Computed values

With r2SCAN+rVV10, we obtain for defect chalcopyrite cadmium indium telluride (space group No. 82) (at 600 K) a lattice contribution to the thermal conductivity parallel to a of 1.2 W/m·K, a lattice contribution to the b-axis thermal conductivity of 1.2 W/m·K and a c-axis phonon thermal conductivity k_ph of 1.3 W/m·K.
With r2SCAN, we obtain for orthorhombic strontium cerium oxide (SrCeO3) (space group No. 62) (at 300 K) a wavenumber below which vibrational modes carry 50% of the heat current of 47 1/cm and a wavenumber below which vibrational modes carry 90% of the heat current of 189 1/cm.
With r2SCAN, we obtain for trigonal Ca10(PO4)6Te (space group No. 147) a constant-volume specific heat capacity at 298 K of 0.653 J/(g K).
Calculations on K4Mn3F12 (space group I41/amd) with HSE06 yield a high-frequency dielectric constant ε_∞ of 2.20, an optical index n of 1.48, a birefringence of 0.064, an optical reflectivity at photon energies below E_g of 0.038 and an electronic polarizability volume of 19.4 Å³ per formula unit.
With r2SCAN, we obtain for orthorhombic Na2Mg2FeH8 (space group No. 55) a ΔH_f of -0.32 eV per atom.
With r2SCAN+U, we obtain for tetragonal CoMnAlO4 (space group No. 91) (at 600 K) a lattice thermal conductivity along the a axis within a single 100 nm grain of 5.5 W/m·K, a lattice thermal conductivity along the b axis within a single 100 nm grain of 5.5 W/m·K and a κ_L ∥ c (within one 100 nm grain) of 4.6 W/m·K.
With r2SCAN, we obtain for Mg4HgS5 (space group R3m) a n_o of 2.137 and a refractive index n_c (E ∥ c) of 2.068.
Calculations on hexagonal barium lithium orthosilicate (Li2BaSiO4) (space group No. 185) (at 300 K) with r2SCAN yield a median mean free path of heat carriers of 6.0 nm, a median group velocity v_g of the heat carriers of 1.8 km/s and a thermal-conductivity-weighted median phonon lifetime of 3.3 ps.